Calculated properties

Pt3V2 (I4/mmm, tetragonal), C_i^{0} defect, 25-atom simulation cell, Pt-rich chemical potentials / MS-B86bl (remark: doubtful: it includes the strain energy of another functional's geometry) / defect formation enthalpy ΔHf 1.0 eV
ordered Cd0.75Zn0.25S0.25Se0.75 (Pm, monoclinic), V_S^{0} defect, 32-atom cell, chemical potentials of the pure elements / HSE06 (remark: doubtful: it includes the strain energy of another functional's geometry) / defect formation enthalpy ΔHf 2.9 eV
GaNi2Ti (P4/mmm, tetragonal), V_Ti^{0} defect, 32-atom cell, chemical potentials of the pure elements / PBEsol / defect formation enthalpy ΔHf 2.6 eV
Zn2CdSTe2 (C222, orthorhombic), Cu_i^{0} defect, 24-atom cell, chemical potentials of the pure elements / r²SCAN+D4 / defect formation enthalpy ΔHf 1.3 eV
ordered Mg0.5Zn0.5O (Pmc21, orthorhombic), V_O^{0} defect (site 2 of 2), 32-atom cell, chemical potentials of the pure elements / LDA (remark: doubtful: it includes the strain energy of another functional's geometry) / defect formation enthalpy ΔHf 5.6 eV
Rh6FeNb (P4/mmm, tetragonal), V_Rh^{0} defect (site 2 of 2), 32-atom cell, chemical potentials of the pure elements / MACE-MPA-0 (machine-learned potential) / defect formation enthalpy ΔHf 2.3 eV
CaLaRh2 (P4/mmm), neutral La-on-Ca antisite, 32-atom cell, from the pure elements / PBEsol / defect formation enthalpy ΔHf -0.5 eV
TaMo3S7Se (P3m1), neutral Se vacancy, 48-atom cell, from the pure elements / PET-OMat-S (machine-learned potential) (remark: doubtful: it includes the strain energy of another functional's geometry) / defect formation enthalpy ΔHf 2.6 eV
SnPd3 (I4/mmm, tetragonal), V_Sn^{0} defect, 32-atom simulation cell, Pd-rich chemical potentials / HSE06 (remark: doubtful: it includes the strain energy of another functional's geometry) / defect formation enthalpy ΔHf 0.8 eV
AlPt2TiSr (I-4m2, tetragonal), Al_Ti^{0} defect, 25-atom cell, chemical potentials of the pure elements / r2SCAN / defect formation enthalpy ΔHf -0.6 eV
Ga4Pd3PtSr2 (P-4m2, tetragonal), V_Ga^{0} defect (site 3 of 3), 30-atom cell, chemical potentials of the pure elements / PET-OMat-S (machine-learned potential) / defect formation enthalpy ΔHf 1.6 eV
Sc4RuAg (P4/mmm), neutral Ag-on-Sc antisite (next to 4 Ag and 9 Sc), 24-atom cell, from the pure elements / r2SCAN / defect formation enthalpy ΔHf 0.0 eV
Ca3Pd2 (P4/mbm), neutral N interstitial, 30-atom cell, Pd-rich / HSE06 (remark: doubtful: it includes the strain energy of another functional's geometry) / defect formation enthalpy ΔHf -1.2 eV
PtMo12Ge3 (Pmmm, orthorhombic), V_Ge^{0} defect (site 2 of 2), 32-atom cell, chemical potentials of the pure elements / HSE06 (remark: doubtful: it includes the strain energy of another functional's geometry) / defect formation enthalpy ΔHf 3.8 eV
Zn2PdPt5 (Pbam, orthorhombic), V_Pt^{0} defect (site 2 of 3), 32-atom cell, chemical potentials of the pure elements / LDA (remark: doubtful: it includes the strain energy of another functional's geometry) / defect formation enthalpy ΔHf 2.2 eV
Al3RhCa2 (R-3m, rhombohedral), V_Al^{0} defect, 24-atom cell, chemical potentials of the pure elements / PET-OMat-S (machine-learned potential) / defect formation enthalpy ΔHf 1.5 eV
IrK2RbH6 (Fm-3m, cubic), V_H^{0} defect, 30-atom cell, chemical potentials of the pure elements / BEEF-vdW (remark: doubtful: it includes the strain energy of another functional's geometry) / defect formation enthalpy ΔHf 1.3 eV
Al3ZnBa (I4mm, tetragonal), Al_i^{0} defect, 45-atom cell, chemical potentials of the pure elements / SOGGA11 (remark: doubtful: it includes the strain energy of another functional's geometry) / defect formation enthalpy ΔHf 1.8 eV
PdPtTiMg (F-43m, cubic), V_Pt^{0} defect, 32-atom cell, chemical potentials of the pure elements / rev-vdW-DF2 (remark: doubtful: it includes the strain energy of another functional's geometry) / defect formation enthalpy ΔHf 2.5 eV
Ba3InSe4Cl (I4/mcm), neutral Ba vacancy (14-fold site), 36-atom cell, from the pure elements / PET-OMat-S (machine-learned potential) / defect formation enthalpy ΔHf 6.1 eV
Ga3InNAs3 (Pm, monoclinic), V_Ga^{0} defect (next to 4 As), 32-atom cell, chemical potentials of the pure elements / PBEsol / defect formation enthalpy ΔHf 1.5 eV
Ga2Cu3Pd3 (Pmmm, orthorhombic), Pd_Ga^{0} defect, 32-atom cell, chemical potentials of the pure elements / PBEsol / defect formation enthalpy ΔHf 0.8 eV
InZn2La2 (P4/mbm, tetragonal), V_In^{0} defect, 30-atom cell, chemical potentials of the pure elements / WC (remark: doubtful: it includes the strain energy of another functional's geometry) / defect formation enthalpy ΔHf 2.6 eV
ordered Cd0.875Hg0.125S0.25Se0.75 (P3m1, trigonal), V_S^{0} defect (next to 4 Cd), 32-atom cell, chemical potentials of the pure elements / PBEsol / defect formation enthalpy ΔHf 2.9 eV
Al4Co (I4/mmm, tetragonal), C_i^{0} defect, 25-atom simulation cell, Co-rich chemical potentials / AM05 (remark: doubtful: it includes the strain energy of another functional's geometry) / defect formation enthalpy ΔHf 1.1 eV
Ti3S5Te (P3m1, trigonal), V_Ti^{0} defect (site 3 of 3), 36-atom cell, chemical potentials of the pure elements / MACE-MPA-0 (machine-learned potential) (remark: doubtful: it includes the strain energy of another functional's geometry) / defect formation enthalpy ΔHf 3.6 eV
HfZr3Ta2N6 (Cm), neutral Zr vacancy (site 1 of 3), 36-atom cell, from the pure elements / PBEsol / defect formation enthalpy ΔHf 2.7 eV
ZrCuCsSe3 (Cmcm, orthorhombic), Zr_Cu^{0} defect, 36-atom cell, chemical potentials of the pure elements / r²SCAN+SOC (remark: doubtful: it includes the strain energy of another functional's geometry) / defect formation enthalpy ΔHf -0.2 eV
VTi3C2P2 (P3m1, trigonal), P_C^{0} defect (next to 3 Ti and 3 V), 32-atom cell, chemical potentials of the pure elements / r²SCAN+D3(BJ) / defect formation enthalpy ΔHf 0.4 eV
Nb2CuSn (P4/mmm), neutral Cu vacancy, 32-atom cell, from the pure elements / PBEsol / defect formation enthalpy ΔHf 1.7 eV
InRu3Nb2 (P4/mmm, tetragonal), Ru_In^{0} defect, 24-atom cell, chemical potentials of the pure elements / BEEF-vdW (remark: doubtful: it includes the strain energy of another functional's geometry) / defect formation enthalpy ΔHf 1.6 eV
ordered CdSe0.875Te0.125 (Pm, monoclinic), V_Se^{0} defect (site 2 of 5), 32-atom cell, chemical potentials of the pure elements / r²SCAN+SOC (remark: doubtful: it includes the strain energy of another functional's geometry) / defect formation enthalpy ΔHf 3.2 eV